1. Cd2SnSe4 (P-42m): r2SCAN+rVV10 electron effective mass m* 0.18 m_0